DFT results

With DFT (PBEsol), we obtain for CaEu<sub>2</sub>La<sub>3</sub>Zn<sub>3</sub>In<sub>3</sub> [Imm2] a calculated density of 6.625 g/cm³, a nearest-neighbor distance averaged over all atoms of 3.249 angstrom, a lattice parameter a of 5.349 angstrom, a b of 16.09 angstrom, a c lattice constant of 7.581 angstrom and an average distance between Ca and its 8 nearest neighbours of 3.234 angstrom. With r2SCAN meta-GGA, we obtain for SnN<sub>3</sub>Cl [P2<sub>1</sub>/m] a softest optical mode frequency at q = 0 (negative if unstable) of -35.71 cm⁻¹, a mean high-frequency relative permittivity of 4.852 and an isotropically averaged refractive index n(λ → ∞) of 2.203. Calculations on KAgZrF<sub>6</sub> [P312] (at 10 GPa) with HSE12+SOC yield a calculated electronic band gap of 5.64 eV. With DFT (PBEsol), we obtain for V<sub>3</sub>Cu<sub>2</sub> [I4/mmm] (at 3 GPa) a softest optical mode frequency at q = 0 (negative if unstable) of 154.8 cm⁻¹. With PET-MAD-S 1.6 (machine-learned potential), we obtain for ordered LaIn<sub>0.5</sub>Ga<sub>0.5</sub> [P4/mmm] (remark: without LO-TO splitting) an ω<sub>max</sub>(Γ) of 108 cm⁻¹. Calculations on K<sub>3</sub>Ta<sub>2</sub>BiO<sub>9</sub> [P-3m1] ((0001)-plane biaxial strain: +2.25%) with DFT (PBEsol) yield an energy relative to the unstrained structure of 12.39 meV per atom and a mean biaxial stress (tension positive) of 6.534 GPa. Calculations on MgHg3Se4 [P-43m] with r2SCAN meta-GGA yield an atomic volume of 28.8 A^3/atom. Calculations on Sr<sub>2</sub>BeAs<sub>2</sub> [Cmc2<sub>1</sub>] with r2SCAN meta-GGA yield a density of states N(E) averaged over approximately E<sub>F</sub> ± 0.2 eV of 0.041 states/eV per atom. Calculations on La<sub>2</sub>RhSe [P4/mmm] with HSE06 hybrid DFT yield an atomic volume of 27.2 A^3/atom. Calculations on WPd2 [Immm] (+1% biaxial strain in the (001) plane) with HSE06 hybrid DFT yield a softest optical mode frequency at q = 0 (negative if unstable) of 112.9 cm⁻¹. With PBEsol+DMFT, we obtain for ZrNbAl<sub>4</sub> [F-43m] a maximum long-time d-shell magnetic moment in the paramagnetic phase of 0.111 μB, a max. d-shell μ<sub>inst</sub> of 1.747 μB and a quasiparticle mass renormalisation of 1.043. Calculations on Mg2InNbO6 [R3] with DFT (PBEsol) yield a softest optical mode frequency at q = 0 (negative if unstable) of 161.1 cm⁻¹. Calculations on SrMn<sub>2</sub>Sb<sub>2</sub> [P-3m1] ((0001)-plane biaxial strain: -1%) with SevenNet-l3i5 (machine-learned potential) (remark: not the ground state) yield an energy relative to the unstrained structure of 0.928 meV per atom and a mean biaxial stress (tension positive) of -0.517 GPa. With HSE06 hybrid DFT, we obtain for InPbSb [P6<sub>3</sub>mc] a ΔE<sub>f</sub> of -0.01 eV atom⁻¹. Calculations on Ti4Cu3Hg [I4/mmm] with MACE-MPA-0 (machine-learned potential) yield a softest optical mode frequency at q = 0 (negative if unstable) of 64.39 cm⁻¹. With PET-OMAD-S (machine-learned potential), we obtain for VNb<sub>2</sub>Mo<sub>5</sub> [I4/mmm] an atomic volume of 15.5 A^3/atom.